First-principles data

Task: estimate the DFT (PBEsol) result for the (001) face of C54-TiSi2 (slab thickness = 10.6 Å).
Answer: density of electronic states g(E) within roughly 0.2 eV on either side of the Fermi level 0.586 states/eV per atom

Task: estimate the DFT (PBE) result for W2Nb (I4/mmm).
Answer: density of electronic states g(E) within roughly 0.2 eV on either side of the Fermi level 0.395 states/eV per atom and average band velocity magnitude at E_F 7.984 10⁵ m/s

Task: estimate the DFT (r2SCAN) result for the (001) face of FeSb2 (Pnnm) (slab thickness = 4.7 Å) (remark: doubtful).
Answer: density of electronic states g(E) within roughly 0.2 eV on either side of the Fermi level 1.013 states/eV per atom

Q: What does WC give for the (110) face of ZnMn (Pm-3m) (slab thickness = 8.3 Å)?
A: The density of electronic states g(E) within roughly 0.2 eV on either side of the Fermi level is 0.935 states/eV per atom, the spin polarisation in the vicinity of the Fermi level is -59.79 % and the largest atomic spin magnetic moment is 3.210 Bohr magnetons.

Q: What does DFT (PBEsol) give for Al2Tl2AuCo (R-3m)?
A: The density of electronic states g(E) within roughly 0.2 eV on either side of the Fermi level is 0.562 states/eV per atom.

Q: What does DFT (PBEsol) give for the (111) face of AuCu3-type Sn3Y (slab thickness = 5.4 Å) (remark: doubtful)?
A: The density of electronic states g(E) within roughly 0.2 eV on either side of the Fermi level is 0.613 states/eV per atom.

Task: estimate the DFT (PBEsol) result for the (10-10) face of WC (P6_3/mmc) (slab thickness = 7.6 Å).
Answer: density of electronic states g(E) within roughly 0.2 eV on either side of the Fermi level 0.337 states/eV per atom

Task: estimate the DFT (r2SCAN) result for the (001) surface of TiGeSi (C2/c) (10.9 Å film).
Answer: density of electronic states g(E) within roughly 0.2 eV on either side of the Fermi level 0.623 states/eV per atom

Q: What does PBE+rVV10L give for a sheet of NbSSe (Pm) (1 layer)?
A: The density of electronic states g(E) within roughly 0.2 eV on either side of the Fermi level is 0.778 states/eV per atom.

Task: estimate the WC result for the (10-10) face of Mg2Sr Laves phase (slab thickness = 5.6 Å).
Answer: density of electronic states g(E) within roughly 0.2 eV on either side of the Fermi level 0.819 states/eV per atom

Task: estimate the DFT (r2SCAN) result for PtZrSi2 (Pmc2_1).
Answer: density of electronic states g(E) within roughly 0.2 eV on either side of the Fermi level 0.458 states/eV per atom

Q: What does DFT (LDA) give for a (001) film of TaC (about 9 Å thick, with Nb for the outermost Ta)?
A: The density of electronic states g(E) within roughly 0.2 eV on either side of the Fermi level is 0.417 states/eV per atom.

Q: What does revPBE+D3(BJ) give for the (10-10) face of hcp La (P6_3/mmc) (slab thickness = 12.7 Å)?
A: The density of electronic states g(E) within roughly 0.2 eV on either side of the Fermi level is 1.695 states/eV per atom.

Task: estimate the DFT (r2SCAN) result for the (0001) face of C40 NbSi2 (P6_222) (slab thickness = 4.4 Å).
Answer: density of electronic states g(E) within roughly 0.2 eV on either side of the Fermi level 0.553 states/eV per atom

Task: estimate the PBE+D3(BJ) result for a two-dimensional structure of TaHfSSe3 (Cm) (2 monolayers).
Answer: density of electronic states g(E) within roughly 0.2 eV on either side of the Fermi level 0.344 states/eV per atom

Task: estimate the DFT (PBEsol) result for NiSb2 (Pnnm).
Answer: density of electronic states g(E) within roughly 0.2 eV on either side of the Fermi level 0.411 states/eV per atom

Q: What does DFT (PBE) give for a slab cut parallel to the (010) plane of ordered Ta0.5Nb0.5 (~14 Å slab cut parallel to the {110} planes of the cubic parent structure)?
A: The density of electronic states g(E) within roughly 0.2 eV on either side of the Fermi level is 1.289 states/eV per atom.

Q: What does DFT (LDA) give for ordered Zr0.5Ti0.5Si2 (Amm2)?
A: The density of electronic states g(E) within roughly 0.2 eV on either side of the Fermi level is 0.239 states/eV per atom.

Task: estimate the DFT (LDA) result for 1T-CrTe2 (P-3m1).
Answer: density of electronic states g(E) within roughly 0.2 eV on either side of the Fermi level 0.567 states/eV per atom, average band velocity magnitude at E_F 4.663 10⁵ m/s, spin polarisation in the vicinity of the Fermi level 49.73 % and largest atomic spin magnetic moment 2.539 Bohr magnetons

Q: What does optB86b-vdW give for MoSnS4 (Cm)?
A: The density of electronic states g(E) within roughly 0.2 eV on either side of the Fermi level is 0.339 states/eV per atom.

Task: estimate the DFT (PBE) result for the (010) face of ordered Ta0.4Nb0.6N (Amm2) (slab thickness = 14.8 Å).
Answer: density of electronic states g(E) within roughly 0.2 eV on either side of the Fermi level 0.348 states/eV per atom

Task: estimate the DFT (PBEsol) result for the (010) face of Sn2CuPd (Pnnm) (slab thickness = 7.0 Å) (remark: doubtful).
Answer: density of electronic states g(E) within roughly 0.2 eV on either side of the Fermi level 0.439 states/eV per atom

Task: estimate the DFT (PBEsol) result for the (001) face of NiPdSi2 (P2_1/m) (slab thickness = 11.7 Å).
Answer: density of electronic states g(E) within roughly 0.2 eV on either side of the Fermi level 0.409 states/eV per atom

Task: estimate the DFT (PBEsol) result for the (001) face of G-phase Al12Mn (slab thickness = 7.4 Å).
Answer: density of electronic states g(E) within roughly 0.2 eV on either side of the Fermi level 0.416 states/eV per atom

Task: estimate the DFT (LDA) result for a slab cut parallel to the (001) plane of TiC (thickness ~9 Å, Hf replacing the outermost Ti atoms).
Answer: density of electronic states g(E) within roughly 0.2 eV on either side of the Fermi level 0.190 states/eV per atom

Q: What does DFT (PBE) give for the (001) face of alpha-Fe (slab thickness = 8.5 Å)?
A: The density of electronic states g(E) within roughly 0.2 eV on either side of the Fermi level is 1.154 states/eV per atom, the spin polarisation in the vicinity of the Fermi level is -39.87 % and the largest atomic spin magnetic moment is 2.955 Bohr magnetons.

Q: What does DFT (r2SCAN) give for the (110) surface of B2 RuAl (Pm-3m) (6.4 Å film)?
A: The density of electronic states g(E) within roughly 0.2 eV on either side of the Fermi level is 0.874 states/eV per atom.

Q: What does DFT (LDA) give for the (110) face of potarite (HgPd) (slab thickness = 6.3 Å)?
A: The density of electronic states g(E) within roughly 0.2 eV on either side of the Fermi level is 0.269 states/eV per atom.

Q: What does WC give for a slab cut parallel to the (010) plane of TiSi (thickness ~10 Å, Mo replacing the outermost Ti atoms)?
A: The density of electronic states g(E) within roughly 0.2 eV on either side of the Fermi level is 0.885 states/eV per atom.

Q: What does DFT (PBEsol) give for the (0001) face of Ag3Au (P6_3/mmc) (slab thickness = 4.7 Å) (remark: doubtful)?
A: The density of electronic states g(E) within roughly 0.2 eV on either side of the Fermi level is 0.273 states/eV per atom.

Task: estimate the DFT (LDA) result for the (0001) face of Co2Mn (P-3m1) (slab thickness = 5.9 Å) (remark: doubtful).
Answer: density of electronic states g(E) within roughly 0.2 eV on either side of the Fermi level 1.553 states/eV per atom

Q: What does DFT (PBEsol) give for a slab cut parallel to the (001) plane of PtZr (~8 Å thick)?
A: The density of electronic states g(E) within roughly 0.2 eV on either side of the Fermi level is 0.809 states/eV per atom.